Simulation summary

formula, case, theory, remark, result
Si vacancy decorated with 3 H atoms near the interface of Si4O5N2 on Si(001), "Si side of interface 1, d = 1.0 Å", r2SCAN, one site in one model; the same calculation in HSE06 missed its lab check, defect level (+1/0) above EV of silicon 0.28 eV
V_O + 2H defect close to the HfSiO4/Si(001) interface, d = 0.4 Å from interface 1 (upper Si(001)/a-HfSiO4 interface) into amorphous HfSiO4, r2SCAN, one site in one model; a metastable level in HSE06; its depth differs with its charge; the same calculation in HSE06 missed its lab check, defect level (+2/+1) above EV of silicon 0.70 eV
a Si vacancy with added 3 H near the interface of SiO2 on Si(001) (model 2), 2.7 Å into the Si from interface 1, r2SCAN, one site in one model; one charge is only metastable; includes a wider rearrangement of the stack; the same calculation in HSE06 missed its lab check, defect level (0/-1) above EV of silicon 0.89 eV
vacant Si site near the boundary between HfO2 and a Si(001) substrate, "3.1 Å deep in Si, interface 1, top HfO2/Si(001) interface", r2SCAN, one site in one model; one charge is only metastable; includes a wider rearrangement of the stack; the same calculation in HSE06 missed its lab check, defect level (0/-1) above EV of silicon 0.81 eV; defect level (0/-2) above EV of silicon 0.79 eV